Simulation summary

## low-pressure Mg₃BN₃
r2SCAN results
formation energy per atom: -0.96 eV atom⁻¹

## Cd2GeSiAs4 (I-4)
r2SCAN results
magnetization M: 0.00 μ_B/atom